Computed values

triclinic C10H10AuN2Se8 [P-1] | rev-vdW-DF2 (remark: doubtful: the cell isn't fully relaxed) | energy of formation 0.16 eV per atom
monoclinic C10H24N2NiO6 [C2] | r²SCAN+rVV10 (remark: without LO-TO splitting) | top optical phonon 3484 cm⁻¹